{"compound": "Nb4GaC2P", "space_group": "No. 187", "system": "(11-20) facet, slab thickness = 6.4 Å", "method": "HSE06", "E_vac − EF [eV]": 3.67}
{"compound": "NbCo2B2", "space_group": "No. 36", "system": "(010) facet, slab thickness = 19.0 Å", "method": "r2SCAN", "E_vac − EF [eV]": 4.41}
{"compound": "YB", "space_group": "No. 63", "system": "(100) facet, slab thickness = 3.5 Å", "method": "HSE06", "E_vac − EF [eV]": 2.71}
{"compound": "LaIrIn2", "space_group": "No. 63", "system": "(010) facet, slab thickness = 15.3 Å", "method": "PBEsol", "E_vac − EF [eV]": 3.19}